We ran GGA-PBEsol on LaFeSi3 (lanthanum iron silicide) (#107) and found that its bulk modulus is 123 GPa. We ran PBEsol on HSE06 bands + SOC on LiTiRuAs (lithium titanium ruthenium arsenide) (#216) and found that its mean mobility of electrons over crystal directions at 300 K is 65.94 cm² V⁻¹ s⁻¹ and its p-type carrier mobility at 300 K (orientational average) is 71.81 cm² V⁻¹ s⁻¹.